Q: What does SCC-DFTB (tight binding) give for diamond-cubic Si (Fd-3m) (at 10 GPa)?
A: The enthalpy with the Pm3̄m phase taken as zero is -157.5 meV/atom.